| Compound | Space group | Case | Functional | Remark | Result |
|---|---|---|---|---|---|
| LiBiMoO6 | Imma | - | PET-MAD-S 1.6+D3(BJ) (machine-learned potential) | - | shear modulus (Hill average) 66.18 GPa; Young's modulus (Hill average) 160.7 GPa; Poisson's ratio (Hill average) 0.214; longitudinal speed of sound in a polycrystal 6.155 km/s; transverse speed of sound in a polycrystal 3.713 km/s; elastic Debye temperature 488.3 K |
| SiPCl | P1 | -0.8% uniaxial strain along [001] | r2SCAN+D3(BJ) | doubtful | mean electron mass 0.85 electron masses |